DFT results

r2SCAN predicts that a Mg_{Ga} center in GaAlNP in R3m (25% Mg-doped) has a lattice constant a of 3.409 Å, a lattice constant c of 17.99 Å, a mean distance from the doped site to its nearest neighbour of 1.963 Å and a change in volume per atom of -0.303 %.

PBE gives a N_{P} center in Ga₃PAs₂ in Cm (1/6 substitution) a lattice constant a of 6.869 Å, a lattice constant b of 11.90 Å, a lattice constant c of 6.865 Å, a mean distance from the doped site to its 4 nearest neighbours of 2.087 Å and a change in volume per atom of -2.842 %.

r2SCAN predicts that a Si_{Sb} center in ordered GaAs₀.₅Sb₀.₅ in P3m1 (1/9 substitution) has a lattice constant a of 4.126 Å, a lattice constant c of 6.868 Å, a mean distance from the doped site to its 4 nearest neighbours of 2.394 Å and a change in volume per atom of -2.110 %.

PBEsol gives a S_{N} center (next to 1 Ga and 3 In) in ordered In₀.₅Ga₀.₅N in R3m (25% S-doped) a lattice constant a of 3.390 Å, a lattice constant c of 18.33 Å, a mean distance from the doped site to its 4 nearest neighbours of 2.502 Å and a change in volume per atom of 13.45 %.

PBE gives Zr substituting for Al in In2GaAlO6 in R3 (1 in 4) a lattice constant a of 5.347 Å, a lattice constant c of 14.10 Å, a mean distance from the doped site to its 6 nearest neighbours of 2.111 Å and a change in volume per atom of 3.785 %.

PBE+D3(BJ) predicts that a Cl_{S} center (next to 3 W) in NbWS₄ in P6̄m2 (25% Cl doping, +3% biaxial strain in the (0001) plane) has a lattice constant a of 3.324 Å, a lattice constant c of 11.93 Å, a mean distance from the doped site to its 3 nearest neighbours of 2.574 Å and a change in volume per atom of -0.012 %.

PBE predicts that a Ga_{Co} center in Co₃PtGeSi₃ in R3 (8.33% Ga-doped) has a lattice constant a of 6.525 Å, a lattice constant c of 8.200 Å, a mean distance from the doped site to its 13 nearest neighbours of 2.711 Å and a change in volume per atom of 2.615 %.

PBEsol predicts that La₂PtAu in Amm2 has a lattice constant a of 4.603 Å, a lattice constant b of 3.947 Å, a lattice constant c of 11.19 Å, a density of 10.94 g/cm³, a mean distance to the nearest neighbour of 3.046 Å and a shortest distance between two atoms of 3.036 Å.

PBE gives N substituting for S (site 3 of 3) in Cd4S3Se in R3m (1 in 12) a lattice constant a of 4.190 Å, a lattice constant c of 41.51 Å, a mean distance from the doped site to its 4 nearest neighbours of 2.217 Å and a change in volume per atom of -2.811 %.

PBEsol gives ordered Hf₀.₂₅Zr₀.₇₅O₂ in Amm2 a lattice constant a of 3.580 Å, a lattice constant b of 7.157 Å and a lattice constant c of 10.33 Å.

PBEsol predicts that Sr₂RuNbO₆ in I4/m has a lattice constant a of 5.572 Å and a lattice constant c of 7.945 Å.

PBE predicts that Ga₂Al₃As₂Sb₃ in Cm has a lattice constant a of 22.21 Å, a lattice constant b of 4.273 Å, a lattice constant c of 6.006 Å, a density of 4.451 g/cm³, a mean distance to the nearest neighbour of 2.564 Å and a β of the conventional cell of 105.7 °.